- AlN (P63mc, hexagonal), (10-10) cleavage through a layer of interstitial He, wurtzite structure, 1.62 He per nm² or 1 per 4 primitive cells of the plane, neutral cell, cut between atomic planes 1.79 Å apart, with Al and N outermost on both sides: r²SCAN (remark: not checked against measurements; may depend on the slab's thickness) change in relaxed work of separation per He atom (bulk-to-surface segregation energy, negative if embrittling) -2.15 eV, relative change in relaxed work of separation with respect to the pure crystal -11.5 %, relaxed work of separation W_sep (both surfaces combined) 4.29 J m⁻²